* GeTe, neutral Ge-on-Te antisite in a sheet, 36-atom cell: DFT (LDA) vacuum work function 4.75 eV
* Al8 W3, (100) surface slab, ~13 Å thick ({320} of the parent tetragonal lattice): DFT (r2SCAN) vacuum work function 4.17 eV